First-principles data

Formula & Space group & System & Theory & Result \\
\hline
Sn2Cu2La & P4/nmm, No. 129 & +4.5% uniaxial strain along [001], other dimensions held & PBE & strain energy per atom 14.14 meV atom⁻¹; stress along the uniaxial loading direction (positive for tension) 4.554 GPa \\
Ge2TeSe & R3m, No. 160 & -3% biaxial strain in the (0001) plane & PBE & strain energy per atom 14.01 meV atom⁻¹; mean biaxial stress (tension positive) -2.898 GPa \\
GeSi3 & C2/m, No. 12 & +0.75% uniaxial strain along [100] & GFN1-xTB (tight binding) & strain energy per atom 0.506 meV atom⁻¹; stress along the uniaxial loading direction (positive for tension) 0.959 GPa \\
Ga3In3As5Sb & Pm, No. 6 & +0.75% shear strain between [001] and [010] & PBE & strain energy per atom 0.111 meV atom⁻¹; τ 0.179 GPa \\